InGaZnO4 (amorphous, low density, 4.75 g/cm³), O atom (bonded to 1 In and 2 Ga; 3.73 Å from the defect) at interstitial H (charge -1; as a hydroxyl; nearest metals Zn at 2.5 Å, In at 2.6 Å, Zn at 2.6 Å, In at 3.0 Å and Zn at 3.0 Å) by r2SCAN (remark: such values missed their lab check; a learned potential made the glass; it may ionize in a larger cell; metals trap two of the electrons, and in HSE06 such forms are almost never as stable as charge +1) => C_Q (e²qQ/h) of ¹⁷O 5.96 MHz, asymmetry parameter η of the electric field gradient tensor 0.35